Formula; Space group; System; Theory; Remark; DOS near EF (about ±0.4 eV) [states/eV per atom]; Electron spin polarization in an energy window around EF [%]; Largest on-site spin moment [μ_B]
cubic Fe2KS6; Fd-3m; at a pressure of 8 GPa; PBE; not the ground state; 0.753; -25.26; 1.277